Computed values

| Crystal | Symmetry | Functional | Remark | Result |
|---|---|---|---|---|
| Rb3GeS3 | C2/m | r²SCAN+rVV10 | - | electron mass (at 9° from c) 0.62 m_e; electron mass (along b) 0.69 m_e; electron mass (at 9° from the normal to the bc plane) 1.2 m_e |
| Bi12SnO20 | I23 | r²SCAN | - | mean Bader basin volume (Bi) 19.9 Å³; mean Bader basin volume (Sn) 12.5 Å³; mean Bader basin volume (O) 14.4 Å³ |
| Ag2F7ScZn | Imm2 | r²SCAN + spin-orbit coupling | - | r2SCAN gap with the coupling 2.32 eV |
| ErCoH6 | R-3m | r²SCAN | 4f levels left out | computed band gap 1.78 eV |
| Cr2O8Sr3 | C2 | r²SCAN+U | - | bulk over shear modulus 2.35; longitudinal sound speed 5.52 km/s; transverse sound speed 2.87 km/s; mean sound speed 3.22 km/s; Debye temperature 399 K; minimum lattice thermal conductivity 1.1 W/(m K) |
| Ca2Sb | P4/nmm | r²SCAN+rVV10 | - | field gradient Vzz (Sb) 1.49 ×10²¹ V/m²; field gradient's asymmetry (Sb) 0.00; quadrupole coupling size (Sb) 19.6 MHz; highest NQR line (Sb) 5.87 MHz |
| C4PtSc3 | Immm | r²SCAN | metallic, and in good metals electrons carry most of the heat | bulk over shear modulus 1.54; longitudinal sound speed 7.37 km/s; transverse sound speed 4.35 km/s; mean sound speed 4.82 km/s; Debye temperature 630 K; minimum lattice thermal conductivity 1.7 W/(m K) |
| Ca4Ge6Pt7 | Im-3m | r²SCAN | - | bulk modulus 113 GPa |